DFT results

Q: What does B2GP-PLYP-D3(BJ)//ωB97X-D3(BJ) give for Cl atom loss from gaseous SnHCl3 to form SnHCl2 (remark: not checked against measurements)?
A: The bond dissociation energy (BDE) at 0 K is 3.69 eV.

Task: estimate the r2SCAN on r2SCAN+rVV10 geometries result for a Si atom (in C6H19N2Si, which has no bond to the surface; bonded to 2 N and 2 C) of reacted SiMe2(NMe2)2 (turned into C6H19N2Si (with H from the slab, with no bond to the surface)) on fully oxygen-covered TiN(111), with the O adatoms extending the N sublattice and a third of them carrying H (1.08 nm⁻² coverage) (remark: an idealized termination; other products may be lower).
Answer: Si Bader charge (ground state) 2.91 e